ωB97M-V/SMD//B3LYP-D4 run on first intermediate in the aqueous oxidation of the Si-Ge bond of SiH2(OH)-GeH3 (a cluster model of SiGe) by H2O2 with F⁻, 3 further explicit waters, etchant at 1 mol/L, its parts already together, multistep oxidation; at this point: adduct finished: WBI(Si–Ge_leaving) = 0.90, IAO charge on the central Si atom = 0.92 e, intrinsic atomic orbital (IAO) charge of the departing germanium = 0.14 e
PBEsol on HSE06 geometries run on 4H-SiC, Au-on-Si substitution (Au_Si), 4H polytype, charge -2, spin 1/2, on the hexagonal site of Si, about Cs symmetry, nucleus: Au with 4 C at 2.14 to 2.17 Å, part of the defect and with the most spin finished: site spin magnetisation (Voronoi-cell integration) = 0.224 electrons
RPBE//r²SCAN+rVV10 run on β-Si₃N₄ (0001) slab with 6.0 surface NH₂ and 6.0 surface NH per square nanometer, etch step (*N)2SiF2 + HF(g) → (*N)SiF3 + *NH (HF breaking the Si-N back bond; once the site has reacted with 1 HF; the site also has a dative bond to *NH2), 1.50 nm² cell (remark: r2SCAN+rVV10 missed its lab check on barriers; a higher saddle may lie on the way) finished: E(TS) − E(adsorbed state) = 1.57 eV, energy of the TS referenced to the separated reactants = 1.02 eV, barrier height for the reverse reaction = 1.48 eV
PBEsol on r²SCAN geometries run on Ir interstitial in a-MgAl₂O₄, charge +3, Fermi level at mid-gap, mean over cells' lowest sites (remark: not checked against measurements; a learned potential made the glass) finished: solution energy referenced to bulk Ir = 5.70 eV, solution energy with a gas-phase Ir atom as reference = -2.68 eV